{"compound": "clean (001) face of TiSi2 in the C54 structure", "system": "Cl atom (bonded to Si, and to Ti of the surface; one of 2 alike) of intact adsorbed SiCl4, coverage 0.64 per nm²", "method": "r2SCAN ΔSCF on r2SCAN+rVV10 geometries", "remark": "not checked against measurements; the thin slab distorts; the surface is metastable, as it has a lower form; at best metastable, as a reacted form is lower", "ΔEB(Cl 2p3/2) relative to Si-bonded Cl in SiCl4 gas with the surface's pre-adsorption work function added [eV]": -1.87, "initial-state component of the Cl 2p3/2 binding energy shift with respect to Cl bound to Si in gaseous SiCl4, vacuum-referenced by adding the adsorbate-free surface's work function [eV]": 0.99, "final-state contribution to the Cl 2p3/2 core-level shift relative to Cl bonded to Si in gas-phase SiCl4, with the work function of the adsorbate-free surface added [eV]": -2.86}
{"compound": "amorphous Ga2O3", "system": "72 Ga atoms, defect-free, quenched sample 1", "method": "LAK on r2SCAN geometries", "remark": "such values missed their lab check; a learned potential made the glass", "average absolute nuclear quadrupole coupling constant C_Q of ⁷¹Ga across all sites [MHz]": 16.2, "mean absolute value of C_Q (eQV_zz/h) for ⁷¹Ga in the 33 GaO4 units [MHz]": 16.8, "mean absolute value of C_Q (eQV_zz/h) for ⁷¹Ga in the 34 GaO5 units [MHz]": 15.8, "mean absolute value of C_Q (eQV_zz/h) for ⁷¹Ga in the 5 GaO6 units [MHz]": 14.5}
{"compound": "h-HfRuP", "system": "r2SCAN structure", "method": "DFT-r2SCAN", "Fermi velocity averaged over the Fermi surface [×10⁵ m/s]": 2.99}
{"compound": "cubic gallium phosphide", "system": "Cl_P defect, charge +2, atom: Ga with 3 P at 2.31 Å and 1 Cl at 2.68 Å, 2.7 Å from the defect", "method": "DFT-r2SCAN", "ground-state q_Bader(Ga) [e]": 0.83, "defect-induced change in the Bader charge on gallium [e]": 0.03}